Simulation summary

Crystal	System	Functional	Remark	Isotropic ¹⁷⁷Hf hyperfine coupling a [MHz]	Axial ¹⁷⁷Hf hyperfine coupling b (A∥ = a + 2b) [MHz]
monoclinic hafnium dioxide	Rh in an interstitial position ($\mathrm{Rh_{i}}$), charge 0, spin 1/2, about C1 symmetry, nucleus: Hf with 7 O at 2.04 to 2.35 Å, 2.9 Å from the atom with the most spin	r²SCAN on HSE06 geometries	hardly checked against measurements for such a metal; this charge is never the stable one; the isotropic part lacks core polarization	-4.05	-0.23